Simulation summary

hybrid DFT (HSE06) gives a C-on-O substitution complexed with an Y-on-Al substitution (CO–YAl) in corundum (Al<sub>2</sub>O<sub>3</sub>) (charge +1, spin 1/2, about C1 symmetry, nucleus: Al with 5 O at 1.86 to 1.99 Å and 1 C at 2.10 Å, 2.1 Å from the atom with the most spin) (remark: a lower, rearranged state exists; the isotropic part lacks core polarization) a principal ²⁷Al hyperfine coupling of smallest magnitude of 31.4 MHz, a principal ²⁷Al hyperfine coupling of second-largest magnitude of 31.9 MHz and a principal ²⁷Al hyperfine coupling of largest magnitude of 51.8 MHz.
r2SCAN+rVV10 predicts that the reaction O-H* + TaF5 → O-TaF4* + HF (first ligand exchange) on hydroxylated monoclinic HfO<sub>2</sub>(-111), with 2.3 terminal OH and 2.3 bridging OH per nm² (1.31 nm² cell) has a change in outward dipole moment per cell from the pre-reaction to the post-reaction surface (any gaseous product removed) of -0.43 e Å.
B3LYP-D4/C-PCM predicts that the 1st TS of Si-O scission in SiO<sub>2</sub> wet etching (etchant H<sub>3</sub>PO<sub>4</sub>, water solvent, cluster model Si(OH)<sub>3</sub>-OSi(OH)<sub>2</sub>F) (3 further explicit waters, etchant at 1 mol/L, associative path; at this point: Si-O forms and 2 H transfers) has a length of the Si–O bond to the leaving group of 1.635 Å, a modulus of the imaginary frequency ω<sub>i</sub> of 136 cm^-1, a r(Si–O, forming) of 2.205 Å and an entering group–reaction centre–leaving group angle of 85 °.
RPBE//rev-vdW-DF2 predicts that the reaction ScCp3(g) + 1/2 Si2Cl6(g) + 3 H2(g) → ScSi(s) + 3 CpH(g) + 3 HCl(g) (remark: this method missed its lab check, putting depositions too far uphill) has a ΔE<sub>elec</sub> of reaction of 2.81 eV, a ΔG<sub>rxn</sub> (200 °C, each gas at 1 bar) of 1.53 eV, a ΔG<sub>rxn</sub> (300 °C, each gas at 1 bar) of 1.23 eV and a ΔG<sub>rxn</sub> (400 °C, each gas at 1 bar) of 0.96 eV.